With BEEF-vdW on rev-vdW-DF2 geometries, we obtain for an ordered monolayer of the carboxylic acid C7H6O2 (R-COOH → RCOO* + H*, R = phenyl, H* on a surface anion) on bare monoclinic HfO2(-111) substrate (2.29 molecules/nm², 1 per cell) (remark: this kind of calculation missed its lab check; such changes were mostly too negative) a Φ_coated − Φ_uncoated (step in E_vac at zero band bending) of -1.79 eV. With scalar-relativistic LDA, we obtain for an isolated pair of neutral O and Rh atoms (lowest electronic state found, spin-unrestricted) (remark: unlike r2SCAN's) a net unpaired electron count at an internuclear distance of 1.1 Å of 1. With r2SCAN, we obtain for a rhodium substitutional on aluminum (RhAl) in α-alumina (net spin moment: 1 μB for charge -3, 0 μB for charge -4) (remark: one charge is never the lowest (negative U); an unsure charge correction; such values missed their lab check) a relaxation energy in charge state -3, from the equilibrium geometry of charge state -4 of 1.64 eV, a Huang–Rhys factor on the q = -3 potential energy surface, starting from the q = -4 structure of 52, an effective phonon energy ħΩ in charge state -3, along the -3/-4 configuration coordinate of 26 meV, a relaxation energy in charge state -4, from the equilibrium geometry of charge state -3 of 1.68 eV, a Huang–Rhys factor on the q = -4 potential energy surface, starting from the q = -3 structure of 45 and an effective phonon energy ħΩ in charge state -4, along the -3/-4 configuration coordinate of 31 meV. With scalar-relativistic MP2, we obtain for an isolated system of one neutral manganese atom and one neutral gallium atom (lowest-energy electronic solution found, vs. two non-interacting atoms) (remark: not checked against measurements) an interaction energy ΔE_int at 0.6 Å of 663.3 eV, an interaction energy ΔE_int at 0.7 Å of 389.7 eV, an interaction energy ΔE_int at 0.8 Å of 240.9 eV, an interaction energy ΔE_int at 0.9 Å of 148.9 eV, an interaction energy ΔE_int at 1 Å of 92.02 eV and an interaction energy ΔE_int at 1.1 Å of 57.83 eV. With r2SCAN, we obtain for an In atom (bonded to 5 O; 2.68 Å from the defect) at an O vacancy holding two H (charge +2; as one H on metal and a hydroxyl; the missing O was bonded to 3 In; nearest metals In at 2.0 Å, In at 2.1 Å, In at 2.3 Å, Zn at 3.1 Å and In at 3.2 Å) in amorphous InGaZnO4 (remark: such values missed their lab check, which had only other elements; a learned potential made the glass) a C_Q (e²qQ/h) of ¹¹⁵In of -177 MHz and an EFG tensor asymmetry of 0.52. With detailed balance with unit sticking on rev-vdW-DF2, we obtain for adsorbed Br atom on W(110) (remark: this method missed its lab check on binding energies) a desorption rate constant at 200 °C, log10(k/s⁻¹) of -26.8, a desorption rate constant at 300 °C, log10(k/s⁻¹) of -19.7 and a desorption rate constant at 400 °C, log10(k/s⁻¹) of -14.6. With HSE06, we obtain for a sodium substitutional on zirconium (NaZr) in lead zirconate (Pbam) (chemical potentials referenced to the elemental phases) (remark: a hybrid suits this metal reservoir poorly; not checked against measurements) a defect formation enthalpy with the Fermi energy at midgap of 6.58 eV, a favored charge state for the Fermi level at the gap center of -3 e, a defect formation energy at the valence band maximum (q = -1) of 10.94 eV and a defect formation energy at the valence band maximum (q = -3) of 12.40 eV. Calculations on CH3NC(CH3)O adsorbed on the Ru (10-11) facet with rev-vdW-DF2 yield a q_Bader(ads) of -0.71 e, a work function change upon adsorption at one adsorbate per 0.93 nm² of -0.97 eV and a top harmonic vibrational frequency of the adsorbed species of 3047 cm-1. With RPBE + Boltzmann transport with electron-phonon scattering, we obtain for NiAs-type rhodium monotelluride (remark: the same calculation in r2SCAN missed its lab check on Hall coefficients for a constant mean free path) an ordinary low-field Hall coefficient RH for B ∥ a at 295 K (negative for electrons) of 0.403 ×10⁻¹⁰ m³/C, an ordinary part of the weak-field Hall coefficient at 295 K for H//c (RH < 0 if electron-like) of -0.953 ×10⁻¹⁰ m³/C and a direction-averaged ordinary low-field Hall coefficient RH at 295 K (negative for electrons) of -0.049 ×10⁻¹⁰ m³/C. With PBEsol, we obtain for an ordered alloy with C on 1 of 32 Si sites in silicon (Fd-3m) (neutral Si31C supercell, space group I-43m, uniaxial tension along [111], all other stress components relaxed) (remark: not checked against measurements; earlier instabilities weren't tested; the crystal gives way abruptly) an ideal tensile strength (ITS, first local maximum in true stress) of 19.3 GPa and an ε_eng at peak tensile stress of 14.4 %. With optB88-vdW//rev-vdW-DF2, we obtain for the SiF adsorbate layer on the mixed Si–Ti termination of C54 TiSi2(131) (axis convention a < b < c) (slab area 1.11 × 10⁻¹⁴ cm² per cell) (remark: not checked against measurements) an E_f/adsorbate (mean) at 14.5 per nm², gas references HF, SiH4 and H2 of -1.09 eV and an E_f/adsorbate (mean) at 16.3 per nm², gas references HF, SiH4 and H2 of -0.85 eV. Calculations on HfCo2Si2 (I4/mmm) with r2SCAN with spin–orbit coupling + Boltzmann transport (remark: the same calculation in r2SCAN missed its lab check) yield an electron mean free path λ along a at 295 K, from the ρλ product and the phonon-limited resistivity of 9.31 nm, a λc at 295 K, electron mean free path from (ρλ)_c/ρph,c of 11.2 nm, a λe along a (current-weighted, T = 295 K) of 10.8 nm and a current-weighted electron mean free path along the c axis at 295 K of 11.9 nm. Calculations on ion-pair production in the gas phase (e + CHF2OCH3 → CH3OCHF⁺ + F⁻ + e) (parent molecule: difluoromethyl methyl ether) with B2GP-PLYP-D3(BJ)//ωB97X-D3(BJ) (remark: not checked against measurements) yield a 0 K thermochemical limit for the reaction of 8.67 eV. With r2SCAN, we obtain for the carbon–nitrogen complex (C_i–N_i) in 4H-silicon carbide (4H polytype, charge -1, C1 symmetry, local vibrational mode: the highest of 7, shared by the defect's N and C) an angle between the c axis and the displacement of the defect N atom of 75 deg. Calculations on dissolved Ag in tantalum disilicide (P6222) (rich conditions defined by equilibrium with the elemental solids or by vacancy formation energies falling to zero, other intermetallic or compound phases disregarded) with PBEsol on r2SCAN geometries (remark: not checked against measurements) yield an equilibrium interstitial diffusion activation energy Q in the Ta-rich limit, measured from its lowest-energy site of 5.13 eV and an equilibrium interstitial diffusion activation energy Q in the Si-rich limit, measured from its lowest-energy site of 4.28 eV. Calculations on dissociative electron attachment to gas-phase Ba(OH)2 forming OH⁻ and Ba(OH) with B2GP-PLYP-D3(BJ)//ωB97X-D3(BJ) (remark: not checked against measurements) yield a 0 K thermochemical limit for the reaction of 2.70 eV. Calculations on an In atom (bonded to 6 O at 2.13 to 2.24 Å) in amorphous 4:1:1 indium-gallium-zinc oxide (melt-quench model no. 3, without defects) with HSE06 on r2SCAN geometries (remark: such values missed their lab check, which had only other elements; a learned potential made the glass; the sign means little, as η is near 1) yield a C_Q (e²qQ/h) of ¹¹⁵In of -69 MHz. With PBEsol + non-self-consistent spin-orbit coupling on rescaled r2SCAN geometries, we obtain for a free-standing 0.7 nm thick (110) film of niobium (Im-3m) (3-atomic-layer film with current flowing along [001] at 300 K) (remark: not checked against measurements) a ballistic conductance per unit width at E − EF = -0.2 eV of 16.3 G₀/nm, a ballistic conductance per unit width at E − EF = -0.1 eV of 16.6 G₀/nm, a ballistic conductance per unit width at E − EF = +0.1 eV of 15.1 G₀/nm and a ballistic conductance per unit width at E − EF = +0.2 eV of 14.8 G₀/nm. Calculations on O vacancy with added N near the amorphous SiO2/amorphous InGaZnO4 interface (in the amorphous InGaZnO4, 6.4 Å away from interface 1) with HSE06 (remark: one site in one model; this method missed its lab check) yield an isotropic N-14 hyperfine coupling constant of the atom with the largest spin density, charge state 0 of 28.5 MHz. Calculations on the arsenic–phosphorus complex (AsSi–PSi) in alpha-quartz silica (P3221) (charge +1, spin 1/2, about C1 symmetry, nucleus: O with 1 Si at 1.64 Å and 1 As at 1.72 Å, 1.72 Å from the atom with the most spin) with PBEsol on HSE06 geometries (remark: this charge is never the stable one) yield a ¹⁷O A_iso of -71.0 MHz, an A_dip(¹⁷O) (A∥ = A_iso + 2A_dip) of -7.61 MHz, an oxygen-17 quadrupole coupling constant (QCC) of -7.83 MHz and a spin density integrated over the atom's Voronoi cell of 0.046 electrons. Calculations on TS(Pt(CH3)2(CO)2 + SiH4 → Pt(SiH3)(CH3)(CO)2 + CH4, gas-phase silylation) (step 1 of the 2-step path with 2S+1 = 1) with ωB97X-D3(BJ) yield an imaginary-mode wavenumber (magnitude) of 258 cm-1, a platinum–hydrogen interatomic distance for the additional bond joining the reactants of 1.73 Å, a Mayer bond order of the additional Pt–H bond between the two reactants of 0.33 and a q_Hirshfeld (first reactant fragment) of 0.07 e. With ωB97M-V without VV10//ωB97X-D3(BJ), we obtain for gaseous GeCl3(Me-amd) (name: trichloro(N,N'-dimethylacetamidinato)germane) (remark: not checked against measurements) a mean static electronic polarizability ⟨α⟩ of 20.3 Å³. Calculations on an isolated system of one neutral helium atom and one neutral nitrogen atom (spin-polarized (unrestricted), lowest state found) with scalar-relativistic r2SCAN yield a S² expectation value at an internuclear distance of 0.25 Å of 0.75, a S² expectation value at an internuclear distance of 0.3 Å of 0.75, a S² expectation value at an internuclear distance of 0.35 Å of 0.75, a S² expectation value at an internuclear distance of 0.4 Å of 0.75, a S² expectation value at an internuclear distance of 0.45 Å of 0.75 and a S² expectation value at an internuclear distance of 0.5 Å of 0.75. Calculations on the MnP-type NiSi(010) / about 10 Å of melt-quenched TiN / MnP-type NiSi(010) junction (3-sample average of small cells, stacking order bottom to top, parallel close-packed rows) with r2SCAN + Landauer transport (remark: this method missed its lab check on sharp joins of pure metals; a learned potential made the glass) yield a resistance–area product (RA) of 6.21 fΩ m². Calculations on an In atom (neighbours O at 2.12, 2.14, 2.17, 2.19, 2.25 and 2.36 Å; nearest metal Zn at 3.02 Å; 3.52 Å from the defect) at interstitial H (charge 0; as H on metal; nearest metals Zn at 1.7 Å, Zn at 1.9 Å, In at 2.7 Å, Ga at 3.1 Å and In at 3.3 Å) in amorphous 3:1:2 indium-gallium-zinc oxide with r2SCAN (remark: a learned potential made the glass; the structure isn't a minimum in HSE06; this method's Ga and In couplings were 30 to 70% too small in two measured radicals; the isotropic part lacks core polarization; this form is never the stable one in HSE06) yield an a_iso(¹¹⁵In) of -29.6 MHz, a ¹¹⁵In HFCC (smallest-magnitude principal component) of -29.0 MHz, a ¹¹⁵In HFCC (intermediate-magnitude principal component) of -29.6 MHz and a ¹¹⁵In hyperfine coupling tensor principal component (largest in magnitude) of -30.2 MHz. Calculations on the tetragonal (P42/nmc) phase of ZrO2 with cation-site La on 3.12% of cation sites and anion-site F on 1.56% of anion sites (zero external stress, random alloy modelled by one Zr31LaO63F SQS) with PBEsol (remark: not checked against measurements) yield a shortest cell edge in the pseudocubic setting of 5.090 Å, a pseudocubic lattice parameter bpc, with apc ≤ bpc ≤ cpc of 5.092 Å and a longest edge of the pseudocubic cell of 5.199 Å. With transition-state theory on rev-vdW-DF2//r2SCAN+rVV10, we obtain for the etch step (*N)3SiF + H2O(g) → (*N)2SiF(OH) + *NH (H2O breaking the Si-N back bond) on amorphous Si3N4 with 4.3 NH2 and 4.3 NH per nm² (at a site where one Si atom starts bonded to F at 1.59, N at 1.73, N at 1.76, N at 1.78 Å, 1.16 nm² cell) (remark: r2SCAN+rVV10 missed its lab check on barriers; its edge-sharing tetrahedra may be unusually reactive; one patch of a glass that a learned potential made; one site of one small amorphous model; the surface is metastable, as it has a lower form) a log10(rate/s⁻¹) per free site, from the gas at 1 Torr and 25 °C of -4.3, a log10(rate/s⁻¹) per free site, from the gas at 1 Torr and 250 °C of -1.9, a log10(rate/s⁻¹) per free site, from the gas at 1 Torr and 600 °C of -0.5, a log10 of the unimolecular rate constant in s⁻¹ at 25 °C, adsorbed state to transition state of -2.9, a log10 of the unimolecular rate constant in s⁻¹ at 250 °C, adsorbed state to transition state of 3.2 and a log10 of the unimolecular rate constant in s⁻¹ at 600 °C, adsorbed state to transition state of 6.4. Calculations on the gas-phase dissociative ionization e⁻ + MoO(NMe2) → Mo(NMe2)⁺ + O + 2 e⁻ with r2SCAN-D4//ωB97X-D3(BJ) (remark: not checked against measurements) yield a 0 K thermochemical limit for the reaction of 12.84 eV. With B2GP-PLYP-D3(BJ)//ωB97X-D3(BJ), we obtain for gaseous c-C4H6F2 (name: 1,1-difluorocyclobutane) an IP_vert of 11.38 eV and an ionization energy (adiabatic) of 10.14 eV. With ωB97M-V//ωB97X-D3(BJ), we obtain for the gas-phase dissociation VO(OMe)2⁻ → V(OMe)2⁻ + O (remark: not checked against measurements; unsure, as CCSD(T) disagrees) a 0 K dissociation energy of 6.64 eV. Calculations on dihafnium silicide (I4/mcm) with r2SCAN with spin–orbit coupling (remark: not checked against measurements) yield a Sharvin conductance per unit area through the (001) plane of 0.491 ×10¹⁵ S/m², a Sharvin conductance per unit area through the (100) plane of 0.269 ×10¹⁵ S/m², a Sharvin conductance per unit area through the (110) plane of 0.265 ×10¹⁵ S/m², a Sharvin conductance per unit area through the (101) plane of 0.434 ×10¹⁵ S/m², a Sharvin conductance per unit area through the (111) plane of 0.397 ×10¹⁵ S/m² and a ⟨G/A⟩ in the ballistic limit, averaged over all plane normals of 0.361 ×10¹⁵ S/m². Calculations on the gas-phase dissociative ionization e⁻ + SnEt2Cl → SnEtCl + C2H5⁺ + 2 e⁻ with r2SCAN-D4//ωB97X-D3(BJ) (remark: not checked against measurements) yield a 0 K thermochemical limit for the reaction of 9.48 eV.